Calculated properties

MACE-MPA-0+D3(BJ) (machine-learned potential) gives InGa2Al3As6 (space group P3m1) (-1.6% uniaxial strain along [11-20]) a strain energy E_s of 1.666 meV atom⁻¹ and a uniaxial stress (tension positive) of -1.407 GPa.
r2SCAN meta-GGA gives CsTaAs2O8 (space group #12) (+1% equibiaxial strain in (010)) a computed minimum direct energy gap of 3.663 eV.
r2SCAN meta-GGA predicts that CoAlF6 (space group #148) (lattice fixed to that of IrAlF6) has a computed bandgap energy of 0.00 eV.
r²SCAN+D3(BJ) predicts that C4H20Cl6Ir2O6 (space group P-1) (-3% uniaxial strain along [100]) (remark: doubtful) has an electron effective mass of 3.12 m₀.
r2SCAN meta-GGA predicts that ZrAu4 (space group #87) (-1% equibiaxial strain in (001)) has a density of states N(E) averaged over approximately E_F ± 0.2 eV of 0.357 states/eV per atom, a strain energy E_s of 1.264 meV atom⁻¹ and a mean in-plane stress σ_∥ (positive = tensile) of -1.020 GPa.
DFT (PBEsol) gives CrGaAl2 (space group #139) a lattice constant a of 3.732 angstrom, a length of lattice vector c of 8.038 angstrom, a ρ_calc of 5.212 g/cm3 and a mean nearest-neighbor separation of 2.639 angstrom.
DFT (PBEsol) gives thulium oxysulfide (space group #164) a magnetic moment of 0.80 μB/atom.
HSE06 hybrid DFT predicts that Mg3SnSi2O8 (space group #12) (+2% biaxial (100) strain at constant perpendicular cell length) has a computed bandgap energy of 3.26 eV.